First-principles data

| Formula | Symmetry | Method | net spin moment [μB per atom] |
|---|---|---|---|
| FeGa3 | P4_2/mnm | r2SCAN | 0.0 |
| Ta6N5 | R-3m | r2SCAN | 0.0 |
| Ir4B3H | I4/mcm | PBEsol | 0.0 |
| TlYTeSe | R3m | r2SCAN+rVV10 | 0.0 |
| LaGe2 | Cmcm | r2SCAN | 0.0 |
| ScMoGe | I4/mmm | r2SCAN | 0.0 |
| PdAu2O4 | Fddd | HSEsol | 0.0 |
| NaSr15Ir8Ta8O48 | I-4 | r2SCAN | 0.0 |